When the reaction SiF2I* → SiF2* + I* on Si-terminated IrSi(011) (axes b < a < c) is calculated with optB88-vdW//rev-vdW-DF2 (remark: not checked against measurements), the reaction energy for separately adsorbed reactants and products is -0.51 eV.